Computed values

compound, space group, case, method, remark, result
α-Al2O3, "R-3c, No. 167", "interstitial Na atom (Na_{i}), charge +1, no free-carrier scattering, 1e20 defects/cm³, averaged over directions", r2SCAN + T-matrix and Boltzmann transport, this method missed its lab check on dopants that give free carriers; the defect's scattering is probably a little low, reduction in lattice thermal conductivity at 300 K 14 %; Δ(1/κ) at 300 K 4.0 m K/kW
α-quartz SiO2(0001) with 9.7 geminal silanols per nm², -, "etch step (*O)SiF3 + H2(g) → *OH + SiHF3(g) (H2 breaking the last Si-O back bond; once the site has reacted with 1 HF), 1.44 nm² cell", r2SCAN+rVV10, -, "Δμ per cell along the outward normal (final minus initial surface, any gaseous product removed) 0.04 e Å"
amorphous In-Ga-Zn-O (In:Ga:Zn = 1:2:1), -, "Zn atom (bonded to 4 O; 3.26 Å from the defect) at an O vacancy holding one H (charge +1; as H on metal; the missing O was bonded to 2 In and 1 Ga; nearest metals In at 2.0 Å, In at 2.1 Å, Ga at 3.0 Å, In at 3.3 Å and Zn at 3.3 Å)", LAK on r2SCAN geometries, such values missed their lab check; a learned potential made the glass, ⁶⁷Zn NMR quadrupolar coupling parameter C_Q -16.3 MHz
HfGa, Pbcm, "r2SCAN structure, axes c < b < a", r2SCAN+SOC, -, "ballistic-limit conductance per cross-sectional area, current crossing the (001) plane 0.338 ×10¹⁵ S/m²; ballistic-limit conductance per cross-sectional area, current crossing the (100) plane 0.108 ×10¹⁵ S/m²; ballistic-limit conductance per cross-sectional area, current crossing the (010) plane 0.243 ×10¹⁵ S/m²; ballistic-limit conductance per cross-sectional area, current crossing the (110) plane 0.202 ×10¹⁵ S/m²; ballistic-limit conductance per cross-sectional area, current crossing the (101) plane 0.305 ×10¹⁵ S/m²; ballistic-limit conductance per cross-sectional area, current crossing the (011) plane 0.316 ×10¹⁵ S/m²"
an intermediate of the gas-phase oxidative addition Co(CO)3 + H2 → CoH2(CO)3, -, "doublet, with both the old and the new bonds", ωB97X-D3(BJ), -, scissile H–H bond distance 0.86 Å; MBO of the breaking H–H bond 0.65; Co–H distance (bond formed in the reaction) 1.65 Å; cobalt-hydrogen bond order from Mayer analysis for the bond that the reaction forms 0.33
Al3O3N with an amorphous structure, -, "reaction Al-O + H2O → Al-OH + H-O of one molecule with one Al-O bond, at one 1.85 Å bond picked for a low transition state, with the attacked Al bonded to 4 O and 1 N, and the leaving O to 3 Al at angles of 132° and 139° to the bond", r2SCAN+rVV10, this method missed its lab check on reaction energies; a learned potential made the glass; other bonds change too; the search is unsure in glasses with a metal, change in Gibbs free energy on reaction at 1 bar per gaseous species and 25 °C 0.02 eV; change in Gibbs free energy on reaction at 1 bar per gaseous species and 400 °C 0.69 eV; change in Gibbs free energy on reaction at 1 bar per gaseous species and 900 °C 1.54 eV
Si3H8 adsorbed on Si/Ti-terminated C54-TiSi2(131) (axes a < b < c), -, -, optB88-vdW//rev-vdW-DF2, the same calculation in rev-vdW-DF2 missed its lab check on binding energies, harmonic free energy of adsorption at 10 Pa and 200 °C -0.41 eV; harmonic free energy of adsorption at 10 Pa and 300 °C -0.09 eV; harmonic free energy of adsorption at 10 Pa and 400 °C 0.23 eV
amorphous SiOₓ with x = 1.75 (modelled as Si40O70), -, "reaction Si-Si + HF → Si-F + H-Si of one molecule with one Si-Si bond, at one 2.35 Å bond picked for a low product, with the attacked Si bonded to 3 O and 1 Si, and the leaving Si to 3 O and 1 Si at angles of 106°, 111° and 113° to the bond, in the product", r2SCAN+rVV10, the glass is a bond-switching model, attacked silicon to leaving silicon distance 3.94 Å; r(Si_attacked–F_molecule) 1.58 Å; distance of the transferred hydrogen atom from the molecule's fluorine atom 4.32 Å; leaving Si–transferred H separation 1.47 Å
gaseous Zr(MeCp)(OMe), -, name: methoxo(methylcyclopentadienyl)zirconium, PBE0-D3(BJ)//ωB97X-D3(BJ), not checked against measurements; a ground state's spin is unsure, AEA 0.29 eV; vertical detachment energy of the anion 0.28 eV
4H-SiC (space group P6₃mc) in which Bi replaces 6.25% of the C atoms (3.0×10²¹ cm⁻³), -, "periodic array of neutral dopants, site beside 4 Si (hexagonal), at the undoped r2SCAN lattice, site symmetry 3m, no spin-orbit coupling", r2SCAN, "not checked against measurements; another form is close in energy, and other methods may prefer it; the valence band edge is ill-defined", calculated mean energy of the lowest minority-spin impurity band in the gap (above the valence band edge) 0.37 eV; calculated bottom of the lowest minority-spin impurity band in the gap (above the valence band edge) -0.03 eV; calculated top of the lowest minority-spin impurity band in the gap (above the valence band edge) 0.87 eV; occupation of the lowest in-gap minority-spin impurity band 100 %; share on Bi of the lowest minority-spin impurity band in the gap 30 %; percentage of the lowest-energy minority-spin dopant-induced gap band residing on atoms next to bismuth 18 %
clean (110) surface of tungsten, -, "reaction APTES → C9H22NO3Si* + H* (by C-H scission; APTES = (3-aminopropyl)triethoxysilane), 1.13 nm² cell", optB88-vdW//r2SCAN+rVV10, not checked against measurements, "E(adsorbed products) − E(separated reactants), with the surface annealed -3.04 eV"
reaction step IrF6* + Al(CH3CH(CH2)CH3)2* → IrF5* + Al(CH3CH(CH2)CH3)2F* on IrAl(110) with both Al and Ir in the terminating layer, -, -, rev-vdW-DF2, this method puts whole depositions too far uphill; the surface itself rearranges; a bond is so stretched that an adsorbate may be little more than its pieces, ΔE_rxn (species adsorbed separately) -2.92 eV
the reaction cyclo[CH2CH2CHCHCH]* → CpH* + H* on Si-terminated MnP-type RhSi(011) (axes b < a < c), -, -, harmonic transition-state theory on optB88-vdW//rev-vdW-DF2, the same calculation in rev-vdW-DF2 missed its lab check on barriers, "log10 of the forward rate constant in s⁻¹ at 200 °C 6.0; log10 of the forward rate constant in s⁻¹ at 300 °C 7.4; log10 of the forward rate constant in s⁻¹ at 400 °C 8.3; lg(k_rev/s⁻¹) at 300 °C, site-normalised, unit coverages 5.5"
the gas-phase dissociative ionization e⁻ + NMe2Pr → (CH3)2NCHCH2CH3⁺ + H + 2 e⁻, -, "parent molecule: N,N-dimethylpropylamine", CCSD(T)//ωB97X-D3(BJ), -, thermochemical threshold at 0 K 8.93 eV
an isolated pair of neutral Fe and Te atoms, -, "lowest electronic state found, relative to the separate atoms", scalar-relativistic ωB97M-V, not checked against measurements, interaction energy at a separation of 2.2 Å -1.827 eV
the gas-phase dissociative electron attachment e⁻ + CFBr2I → CFBr2 + I⁻, -, -, B2GP-PLYP-D3(BJ)//ωB97X-D3(BJ), not checked against measurements, thermochemical threshold at 0 K -1.07 eV